Formula, Symmetry, System, Theory, Result
Y₄Rh₃Pt, P4/mmm, -, r2SCAN, volume per atom 20.2 Å³ per atom
Co3NiAl6, Amm2, on the lattice of Ru3NiAl6, PBEsol+DMFT, theoretical band-gap energy 0.00 eV
Mo2FeGaN, P4/mmm, -, r2SCAN, bulk modulus B_0 230 GPa
Ni5InP, P4/mmm, -, PBEsol, lowest zone-center optical phonon frequency (negative if imaginary) 129.8 cm^-1
SnZrO₃, Amm2, +1% (010) biaxial strain, LMBJ, theoretical band-gap energy 2.99 eV
In₂Al₅P₆As, R3m, -0.75% (11-20) biaxial strain, HSE06, strain component in the direction normal to (11-20) 0.490 %
carbon ditelluride (CTe₂), P4₂/mnm, -, B3PW91, theoretical E_g^dir 2.866 eV
SrAuSn₂, Cmcm, under uniaxial strain of +2% in the [100] direction, optB88-vdW, "near-Fermi-level density of states (DOS, window half-width ≈ 0.2 eV) 0.357 states/eV per atom"